formula & space group & system & theory & remark & defect formation energy at mid-gap [eV] \\
\hline
SmOF & No. 166 & terbium-for-samarium substitution, in the growth environment that most promotes this defect & r2SCAN with HSE06 band edges & further charges may be stable & 0.02 \\
HgCdO2 & C2/m & Dy on Hg's site, in equilibrium with the phases into which the crystal would decompose & r2SCAN with HSE06 band edges & The perfect crystal gains by a distortion that a defect or a carrier set off in the larger supercell, so it is probably unstable at 0 K, and these numbers are for the undistorted form & 2.55 \\
Al$_{2}$BiSb & No. 122 & antisite bismuth on the aluminum sublattice, in the growth environment that most promotes this defect & r2SCAN+rVV10 with HSE06 band edges & further charges may be stable & 1.47 \\
SrS$_{3}$ & No. 41 & fluorine-for-sulfur substitution, Wyckoff site 8b, x = 0.14, y = 0.17, z = 0.64, growth conditions minimizing the defect formation energy & r2SCAN+rVV10 with HSE06 band edges & further charges may be stable & 0.26 \\
YMgAlSe$_{4}$ & No. 74 & antisite magnesium on the aluminum sublattice, in the growth environment that most promotes this defect & r2SCAN+rVV10 with HSE06 band edges & - & 0.38 \\
BaGeSiS$_{4}$ & No. 11 & silicon vacancy, in the growth environment that most promotes this defect & r2SCAN+rVV10 with HSE06 band edges & - & 2.40 \\
HfI4 & C2/c & Ta on Hf's site, in the growth that favours it most & r2SCAN+rVV10 with HSE06 band edges & - & 2.00 \\
RbAlSiO4 & Pna21 & Ba on Rb's site, in the growth that favours it most & r2SCAN with HSE06 band edges & further charges may be stable & -1.02 \\
TlGeS$_{2}$ & No. 62 & germanium vacancy, 4c site at fractional coordinates (0.41, 0.25, 0.04), growth optimized for forming this defect & r2SCAN+rVV10 with HSE06 band edges & further charges may be stable & 0.68 \\
K$_{2}$MgH$_{4}$ & No. 139 & scandium-for-magnesium substitution, atomic chemical potentials pinned by the products of host decomposition & r2SCAN with HSE06 band edges & - & 0.71 \\
tetragonal NaBH$_{4}$ & No. 137 & calcium-for-sodium substitution, atomic chemical potentials pinned by the products of host decomposition & r2SCAN with HSE06 band edges & - & 0.10 \\
beta-MgMoO$_{4}$ & No. 12 & nitrogen-for-oxygen substitution, Wyckoff 4i, x = 0.14, y = 0, z = 0.04, growth conditions giving the defect its lowest formation energy & r2SCAN with HSE06 band edges & - & 3.30 \\